DFT results

Q: What does HSE06 give for Rb2KZn2F7 (space group I4/mmm)?
A: The Heyd–Scuseria–Ernzerhof (HSE06) bulk modulus B is 50.2 GPa, the modulus of rigidity from HSE06 is 24 GPa and the HSE06 Young's modulus is 62 GPa.

Task: estimate the HSE06 result for Ba2Zn(PO4)2 (space group C2/m).
Answer: Heyd–Scuseria–Ernzerhof (HSE06) bulk modulus B 63.3 GPa, modulus of rigidity from HSE06 23 GPa and HSE06 Young's modulus 62 GPa